Sn_Ti defect at a depth of 0.6 Å in Si/Ti-terminated C54-TiSi₂(131) (cell edges a₀ < b₀ < c₀, Sn sits off the site in the optimized structure) was studied in rev-vdW-DF2, where its height of Sn above the clean surface's top atoms equals 1.45 Å, its displacement of Sn from the lattice site equals 2.10 Å, its distance from Sn to the nearest Si equals 2.82 Å, its distance from Sn to the nearest Ti equals 3.16 Å, its Bader charge of Sn equals 0.15 e and its largest displacement of a host atom equals 0.29 Å.